Computed values

According to r2SCAN meta-GGA, a neutral As vacancy in wurtzite AlAs (36-atom cell, Al-rich) (remark: doubtful: it includes the strain energy of another functional's geometry) has a formation energy of 3.27 eV.